First-principles data

The band of the symmetric stretch of H bonded to two Si (one mode per cell) at the reacting site after the step Si2H6(g) → Si2H5* + H* (at the two atoms of one dimer (bare Si and bare Si)) on bare silicon (001) surface with a 2×1 reconstruction (supercell cross-section 2.4 nm²) was studied in rev-vdW-DF2 (remark: not checked against measurements; the product may have lower forms), where its infrared intensity (per cell, field normal to the surface) equals 14 km/mol. Within PBEsol, the band of the bend of OH bonded to Si (the 3rd highest in wavenumber of 3 such; one mode per cell) at the reacting site after the step O-H* + SiMe2(NMe2)2 → O-SiMe2(NMe2)* + HNMe2 on α-cristobalite SiO2(101) slab bearing 4.9 single silanols (≡Si-OH) per square nanometer of surface (supercell cross-section 1.6 nm²) (remark: not checked against measurements; the product may have lower forms) is found to have an infrared intensity (per cell, field normal to the surface) of 19 km/mol.